First-principles data

formula & symmetry & method & result \\
\hline
Sm2Ta2O7Cl2 & C2/m, monoclinic & r2SCAN meta-GGA & Cl quadrupolar coupling constant C_Q (absolute value) 7.02 MHz; Cl NQR frequency ν_NQR (highest line) 3.99 MHz \\
Rb4LiCu3F12 & I4/mmm, tetragonal & r2SCAN shifted to the HSE06 gap & long-wavelength index of refraction 2.15; optical permittivity ε_opt 4.63; long-wavelength birefringence 0.637; optical anisotropy Δn (589 nm) 0.387; photon energy hν at the 1 per micron onset of direct absorption 1.65 eV; calculated optical absorption onset relative to E_g 0.00 eV \\
SrEuW4O12 & Pmm2, orthorhombic & r2SCAN+U & V/N 13.2 Å^3/atom \\
Li2TlHgF8 & I-4m2, tetragonal & r2SCAN meta-GGA & effective hole mass parallel to the ab plane 1.4 m_e \\
MnSeO4 & Pnma & r2SCAN+U & energy separation to the next valence band of the same spin 0.05 eV \\
RaCoO3 & P63/mmc, hexagonal & r2SCAN+U & Co 3d orbital occupancy per atom 6.9; DOS-weighted average of E − E_VBM over occupied Co 3d states -3.80 eV; O 2p orbital occupancy per atom 5.0; DOS-weighted average of E − E_VBM over occupied O 2p states -2.65 eV \\
Cu2PtSn & Pmmn & r2SCAN meta-GGA & reflectance at 450 nm 51 %; reflectance at 550 nm 51 %; reflectance at 633 nm 57 %; reflectance at 650 nm 58 % \\
Mg2Pt5Ge & Pbam, orthorhombic & HSE06 hybrid DFT & calculated VBM–CBM gap 0.00 eV \\